{"compound": "In2CuGa3O6", "space_group": "C2/m, No. 12", "method": "PBEsol", "longitudinal speed of sound in a polycrystal [km/s]": 5.780, "transverse speed of sound in a polycrystal [km/s]": 3.033, "elastic Debye temperature [K]": 439.4}